According to r²SCAN+rVV10, the band of the rock of CH3 bonded to Si (the highest in wavenumber of 3 such; 3 modes per cell) at the reacting site before the step O-SiMe3* + GaMe3 → O-GaMe2* + SiMe4 (earlier: SiMe3(NMe2) binds at O-H and loses NMe2 as HNMe2) on alpha-cristobalite SiO2 (101) surface carrying 4.9 × 10¹⁴ single silanols/cm² (1.6 nm² cell) (remark: such values missed their lab check in r2SCAN+rVV10) has an intensity-weighted band center in the harmonic approximation of 857 cm⁻¹ and an ω_harm (D in place of H) of 751 cm⁻¹.